hydroxylated (-111)-oriented monoclinic HfO<sub>2</sub> surface with 2.3 × 10¹⁴ terminal and 2.3 × 10¹⁴ bridging OH per cm², band of the symmetric Si-Cl stretch of Cl bonded to Si (mixed with the Hf-O stretch of O bonded to Hf and Si; Si-Si stretch of Si bonded to three Cl and Si; the higher in wavenumber of 2 such; one mode per cell) at the reacting site after the step O-H* + Si2Cl6 → O-Si(SiCl3)Cl2* + HCl (SiCl3 = trichlorosilyl), 1.3 nm² surface cell by rev-vdW-DF2 (remark: not checked against measurements; the product may have lower forms) → surface-normal component of the infrared intensity per cell 87 km/mol
Sn at the W(001)/TiN(001) coincidence interface, solute coverage 1 atom per 0.80 nm², 8:9 coincidence cell, 45° rotation, TiN strained -0.2% and -0.2% by DFT (r2SCAN) (remark: not checked against measurements; an idealized interface, with no sites tried inside the TiN) → free-surface segregation energy of a solute from a substitutional site in bulk W to the TiN fracture surface (negative if bound) -1.17 eV
3-layer stack of α-In2Se3-type In2S3 (fourfold side down) in AbBcA BaAcB AbBcA stacking, stacking order: bottom → top, anions: uppercase by rev-vdW-DF2 (remark: not checked against measurements; rough, as the gap is nearly or fully closed; this method probably binds layers somewhat too strongly) → E<sub>b</sub> per interface 17.45 meV/Å²
hexagonal niobium(III) nitride [No. 187], vacancy-mediated Sn diffusion, N-site substitutional–vacancy pair, vacancy also on the N site by optB86b-vdW on r2SCAN geometries (remark: not checked against measurements) → vacancy–solute binding energy, positive for attraction 0.50 eV
oxygen vacancy (V_O) in the vicinity of the Al<sub>2</sub>O<sub>3</sub>/GaN(0001) interface, 2.7 Å into the amorphous Al2O3 from interface 1, the Ga face, (0001), of GaN against Al2O3, total charge +2, reaction: H in the O vacancy + H on a nearby anion → the vacancy + H2 by r2SCAN + harmonic transition-state theory (remark: one path at one site in one model; only H's modes are counted, with one too many at the saddle; no tunnelling; not checked against measurements) → forward H/D kinetic isotope effect at 125 °C 2.2, forward H/D kinetic isotope effect at 400 °C 1.5, kinetic isotope effect on the reverse rate constant, k<sub>H</sub>/k<sub>D</sub>, at 125 °C 2.0, kinetic isotope effect on the reverse rate constant, k<sub>H</sub>/k<sub>D</sub>, at 400 °C 1.6
diffusion of the pair of substitutional P and a vacancy on Si sites along the (114)[1-10] symmetric tilt grain boundary in C11b MoSi2 by DFT (PBEsol) (remark: not checked against measurements) → migration barrier E<sub>m</sub>, [1-10] direction 1.74 eV, migration barrier E<sub>m</sub>, [22-1] direction 2.77 eV, migration barrier along the easiest direction, referenced to bulk 0.91 eV, migration barrier in the easiest direction minus the bulk's, plus the segregation energy -1.18 eV
α-cristobalite SiO2(101) with 4.9 single silanols per nm², band of the Si-O stretch of OH bonded to Si (mixed with the bend of OH bonded to Si; motion of the slab's own bonds; 8 modes per cell) at the reacting site after the step O-SiMe3* + AlCl3 → O-AlCl2* + SiMe3Cl (earlier: SiMe3(NMe2) binds at O-H and loses NMe2 as HNMe2), 1.6 nm² cell by DFT (PBEsol) (remark: not checked against measurements; the product may have lower forms) → surface-normal component of the infrared intensity per cell 530 km/mol
aqueous [Zr(C6H4NO2)(OH)3(H2O)], distorted octahedral, singlet, ligand bound by 1 carboxyl O and 1 ring N; ligand, in any protonation state: picolinate by B3LYP-D4/C-PCM with no outer waters → highest normal-mode frequency (harmonic) 3847 1/cm